DFT results

* Ti2Au2AlTl (No. 115): LDA formation enthalpy -0.34 eV/atom
* Ti6Co4Si3Ge3 (Amm2): SevenNet-0 (machine-learned potential) formation enthalpy -0.74 eV/atom
* monoclinic zinc molybdate: RPA@r2SCAN formation enthalpy -1.88 eV/atom; vs expt.: ZnMoO4 (P-1): formation enthalpy -1139.7 kJ/mol
* HfTaTi2O8 (No. 12): PBEsol formation enthalpy -3.17 eV/atom
* MgYCu2 (P63/mmc): SevenNet-0 (machine-learned potential) formation enthalpy -0.23 eV/atom
* carbon disulphide (CS2) (No. 136): SCAN+rVV10 formation enthalpy 0.23 eV/atom
* Ba2Cd2As2O (No. 139): HSE06 (remark: doubtful: it includes the strain energy of another functional's geometry) formation enthalpy -1.05 eV/atom
* Cs2LiRhF6 (No. 164): PBEsol formation enthalpy -2.42 eV/atom
* TlInCdGeTe4 (No. 23): LDA (remark: doubtful: it includes the strain energy of another functional's geometry) formation enthalpy -0.13 eV/atom
* SrZn2O3 (No. 71): vdW-DF-cx formation enthalpy -2.08 eV/atom
* In4NP2Sb (No. 25): PBEsol formation enthalpy 0.03 eV/atom
* SrAgO2 (No. 65): r2SCAN formation enthalpy -1.63 eV/atom
* Zr2PtNi (No. 11): PBEsol formation enthalpy -0.79 eV/atom
* La2CrIr3P4 (P-4m2): HSE06 (remark: doubtful: it includes the strain energy of another functional's geometry) formation enthalpy -1.19 eV/atom
* PtAuIn3 (No. 10): N12 (remark: doubtful: it includes the strain energy of another functional's geometry) formation enthalpy -0.26 eV/atom
* Ba2CoCuN2 (No. 47): HSE06 formation enthalpy -0.40 eV/atom